At the PBEsol+SOC level, tetragonal Rb2MoH4Br2 (I4/mmm) shows an average DOS within approximately ±0.2 eV of the Fermi level of 0.541 states/eV per atom, a largest on-site spin moment of 1.741 Bohr magnetons and a maximum absolute local orbital moment of 0.396 Bohr magnetons.

At the AM05 level, Mo3Mn3Ir3Si2Ge (Imm2) (remark: doubtful) shows a net spin moment of 0.54 Bohr magnetons per atom.

At the GGA-PBEsol level, hexagonal Sc2AsTe (P6_3/mmc) (-1% equibiaxial strain in (0001)) shows a cell volume per atom of 21.7 Å³/atom.

At the GGA-PBEsol level, ZrTi3Zn4 (P4mm) shows a ΔH_f of -0.16 eV/atom.